Computed values

Q: What does DFT-r2SCAN give for SrAg3Ga3 (space group R-3m)?
A: The nearest-neighbour bond length d(Ag–Ga) is 2.74 Å and the nearest-neighbour bond length d(Sr–Ag) is 3.21 Å.

Q: What does DFT-r2SCAN give for La2Pd2Cu15 (space group R-3m)?
A: The formation enthalpy is -0.17 eV atom⁻¹.